DFT results

Ca2OsBiO6 (calcium osmium bismuth oxide) [R-3], (0001) plane strained biaxially by -1% by r2SCAN meta-GGA → maximum atom-resolved spin moment 2.137 μB, median optical transition energy 5.237 eV, strain energy Es 2.708 meV per atom, mean in-plane stress σ∥ (positive = tensile) -2.926 GPa
CuMnGaS3 (copper manganese gallium sulfide) [P1], magnetic ordering: 90° spiral by PBEsol+U → maximum atom-resolved spin moment 4.178 μB, E − E(FM start) -3.043 meV per Mn atom
HfZrVS6 [R3] by HSE12s → maximum atom-resolved spin moment 1.754 μB
VSnO4 (vanadium tin oxide) [I4_1md], parallel spin configuration by HSE06 hybrid DFT → maximum atom-resolved spin moment 1.012 μB
MnBAsO [Pmc2_1], at 12 GPa by DFT-LDA → maximum atom-resolved spin moment 3.358 μB
CrRuP (chromium ruthenium phosphide) [Pnma], at 7.5 GPa by rSCAN → maximum atom-resolved spin moment 3.111 μB, median optical transition energy 2.027 eV
Mn2GeSe4 [I-42m] by PBEsol+SOC → maximum atom-resolved spin moment 3.875 μB, largest orbital moment magnitude on any atom 0.016 μB
La2FeCoO6 [R-3], -2.25% uniaxial strain along [0001] by SCAN → maximum atom-resolved spin moment 3.963 μB
PbMn2F6 [P-31m], spins alternating (0001) planes by r2SCAN meta-GGA → maximum atom-resolved spin moment 4.607 μB, total energy relative to the ferromagnetically initialized calculation -0.73 meV per Mn atom
Na2MnSnTe4 (sodium manganese tin telluride) [P-4] by TASK → maximum atom-resolved spin moment 4.434 μB
CuSbF6 (cuprous hexafluoroantimonate) [R-3] by HSE06+D3(BJ) → maximum atom-resolved spin moment 0.001 μB
MnI3 (manganese(III) iodide) [P6_3/mcm], ↑↑↓↓ by HSE06 hybrid DFT → maximum atom-resolved spin moment 4.186 μB
PrSCl [P4/nmm] by LC-ωPBE → maximum atom-resolved spin moment 1.886 μB
MnLaSbO6 [P312], (0001) plane strained biaxially by +1% by DFT (PBEsol) → maximum atom-resolved spin moment 2.702 μB, E_MCA (positive: easy axis, negative: easy plane) 0.003 meV per atom, magnetocrystalline anisotropy energy per unit volume (positive values favor an easy axis) 0.042 MJ/m³, element-resolved orbital moment for the most magnetic element -0.023 μB, strain energy Es 2.100 meV per atom, mean in-plane stress σ∥ (positive = tensile) 2.747 GPa
KRuO3 (potassium ruthenium oxide) [P2_1/c], (001) plane strained biaxially by +0.5% by r2SCAN+D3(BJ)-ATM → maximum atom-resolved spin moment 0.483 μB
Gd2S2Te [I4/mmm] by HSE06 hybrid DFT → maximum atom-resolved spin moment 6.876 μB
Ni2AgIO6 [R3], +2% (0001) biaxial strain, out-of-plane dimension fixed by r2SCAN meta-GGA (remark: not the ground state) → maximum atom-resolved spin moment 1.705 μB, strain energy Es 9.835 meV per atom, mean in-plane stress σ∥ (positive = tensile) 6.551 GPa
MnCuCl3I [P1] by DFT (PBEsol) → maximum atom-resolved spin moment 3.567 μB
NaAc2FeO6 (sodium actinium iron oxide) [Fm-3m] by HSE06 hybrid DFT (remark: not the ground state) → maximum atom-resolved spin moment 2.742 μB
stibivanite-2M (Sb2VO5), FM spin arrangement by optB86b-vdW+U → maximum atom-resolved spin moment 1.068 μB
La2FeAlO6 [P4/mmm] by r2SCAN+SOC → maximum atom-resolved spin moment 4.128 μB, largest orbital moment magnitude on any atom 0.013 μB
corundum-type divanadium trioxide, +3% axial strain in the [11-20] direction by HSE06 hybrid DFT → maximum atom-resolved spin moment 1.900 μB [experiment: unstrained V2O3 (R-3c): ordered moment = 1.2 μB (for V)]
Rb2LiCrI6 [P-3m1], -2.25% biaxial strain in the (0001) plane, other dimensions held by DFT (PBEsol) → maximum atom-resolved spin moment 2.958 μB, E_MCA (positive: easy axis, negative: easy plane) 0.011 meV per atom, magnetocrystalline anisotropy energy per unit volume (positive values favor an easy axis) 0.052 MJ/m³, element-resolved orbital moment for the most magnetic element 0.082 μB, strain energy Es 4.504 meV per atom, mean in-plane stress σ∥ (positive = tensile) -0.916 GPa
Mn3Sn2Se2 (manganese tin selenide) [R-3m], FM spin arrangement by HSE06 hybrid DFT → maximum atom-resolved spin moment 3.490 μB